Computed values

At the r²SCAN+rVV10 with HSE06 band edges level, Co(0001) deposited on pseudobrookite-structured Ta3N5(011) shows an electron barrier height of 0.17 eV.
According to r²SCAN, the crystalline Cr/Al2O3 interface, interfacial oxygen 2 nm⁻² (remark: a learned potential made the glass; this method failed its lab check) has a gate electrode EWF of 4.243 eV.